ordered ZrPdCuGa0.5Al0.5 in P-4m2 was studied in LDA, where its DOS within ~0.4 eV of EF equals 0.442 states/eV per atom.